Computed values

Q: What does PBE+D3(BJ) give for arsenic triselenide (As2Se3) (C2/m, #12) (uniaxial strain ∥ [001]: +1%) (remark: doubtful: the k-points may have missed a band edge, or a crossing of bands)?
A: The mh* (harmonic average over directions) is 0.238 m₀.

Task: estimate the PBE+D3(BJ) result for In3GaSe2S2 (R3m, #160) (-1.5% (0001) biaxial strain).
Answer: mh* (harmonic average over directions) 0.277 m₀

Q: What does PBEsol give for scandium aluminate (ScAlO3) (C2/m, #12) (+3% (001) biaxial strain)?
A: The mh* (harmonic average over directions) is 2.215 m₀, the strain energy per atom is 19.83 meV atom⁻¹ and the average in-plane normal stress (+ tensile, − compressive) is 9.377 GPa.

Task: estimate the SCAN result for the cesium platinum carbide Cs2PtC2 (P-3m1, #164) (uniaxial strain ∥ [0001]: +3%) (remark: doubtful).
Answer: mh* (harmonic average over directions) 0.453 m₀

Q: What does r2SCAN+D3(BJ) give for CuI (P3m1) (+2% biaxial strain in the (0001) plane)?
A: The mh* (harmonic average over directions) is 0.750 m₀, the strain energy per atom is 4.384 meV atom⁻¹ and the average in-plane normal stress (+ tensile, − compressive) is 1.441 GPa.
When unstrained CuI (F-43m) is measured, the hole mass is 1.4 m_e (from emission band temperature shift, exciton-electron collision emission).

Task: estimate the r2SCAN result for the lead aluminum tin oxide PbAl2SnO6 (I-42m, #121) (remark: doubtful).
Answer: mh* (harmonic average over directions) 0.808 m₀

Task: estimate the PBEsol result for Ga5P2As2Sb (Cm) (-1.5% biaxial strain in the (001) plane) (remark: doubtful).
Answer: mh* (harmonic average over directions) 0.114 m₀

Task: estimate the PBEsol+D3(BJ) result for cuprite (cuprous oxide) (+2.4% (110) biaxial strain).
Answer: mh* (harmonic average over directions) 0.301 m₀, strain energy per atom 0.424 meV atom⁻¹ and average in-plane normal stress (+ tensile, − compressive) 0.297 GPa
Experiment gives unstrained Cu2O (Pn-3m) a hole mass of 0.58 m_e (cyclotron resonance).

Task: estimate the PBE result for the indium gallium aluminum antimonide In2GaAl4Sb7 (Imm2, #44) (remark: doubtful: the gap is so narrow that the bands may be inverted).
Answer: mh* (harmonic average over directions) 0.220 m₀

Q: What does PBEsol give for an ultrathin sheet of germanium monosulfide (GeS)?
A: The mh* (harmonic average over directions) is 0.185 m₀.

Q: What does PBE+D3(BJ) give for Ga6AlInP8 (Pm) (+1.6% uniaxial strain along [010], other dimensions held)?
A: The mh* (harmonic average over directions) is 0.203 m₀.

Q: What does PBEsol give for the yttrium gallium aluminum nitride YGa2AlN4 (Pm, #6)?
A: The mh* (harmonic average over directions) is 2.117 m₀.

Task: estimate the rVV10+U result for BaSrZrSnO6 (Pmmm, #47) (remark: doubtful).
Answer: mh* (harmonic average over directions) 1.202 m₀

Q: What does r2SCAN+D3(BJ) give for the gallium aluminum phosphide Ga7AlP8 (P-4m2, #115) (+2.4% (001) biaxial strain)?
A: The mh* (harmonic average over directions) is 0.240 m₀, the strain energy per atom is 10.38 meV atom⁻¹ and the average in-plane normal stress (+ tensile, − compressive) is 3.364 GPa.

Q: What does PBE+D3(BJ) give for In6Ga2Se5S3 (P3m1)?
A: The mh* (harmonic average over directions) is 0.179 m₀.

Task: estimate the revPBE result for YAl4BN6 (P3m1, #156) (pressurized to 6 GPa).
Answer: mh* (harmonic average over directions) 1.039 m₀

Task: estimate the LDA result for α-cristobalite-like carbon dioxide.
Answer: mh* (harmonic average over directions) 1.402 m₀

Q: What does rev-vdW-DF2 give for the cadmium scandium telluride CdSc4Te7 (P-3m1, #164) (remark: doubtful: the gap is so narrow that the bands may be inverted)?
A: The mh* (harmonic average over directions) is 0.261 m₀.

Task: estimate the PBEsol result for the lead cadmium mercury selenide PbCd6HgSe8 (Pm, #6) (+0.5% (001) biaxial strain) (remark: doubtful: the gap is so narrow that the bands may be inverted).
Answer: mh* (harmonic average over directions) 0.772 m₀

Q: What does PBE+D3(BJ) give for an ultrathin sheet of cadmium bromide (CdBr2) (remark: doubtful)?
A: The mh* (harmonic average over directions) is 1.669 m₀.

Q: What does PBE give for wurtzite CdSe (P63mc)?
A: The mh* (harmonic average over directions) is 0.196 m₀.
When it is measured, the hole mass is 0.6 m_e (density-of-states).

Q: What does LDA give for the platinum tin sulfide PtSn2S6 (P-3m1, #164)?
A: The mh* (harmonic average over directions) is 1.647 m₀.

Q: What does PBEsol give for Zn2Ge2AsP3 (C2)?
A: The mh* (harmonic average over directions) is 0.169 m₀.

Task: estimate the PBEsol result for Sn2GeSi3N8 (Pm, #6) (-3% (001) biaxial strain) (remark: doubtful).
Answer: mh* (harmonic average over directions) 3.219 m₀